DFT results

Task: estimate the hybrid DFT (HSE06) result for L12 Ni3Sn (Pm-3m, no. 221) (+1.2% uniaxial strain along [001]) (remark: doubtful: the average over energy may be far from the value at the Fermi level itself, and can even change the other way).
Answer: density of states within about 0.2 eV of the Fermi energy 0.344 states/eV per atom

Q: What does LDA+SOC give for Rh4PdSi2 (R-3m, no. 166)?
A: The density of states within about 0.2 eV of the Fermi energy is 0.633 states/eV per atom.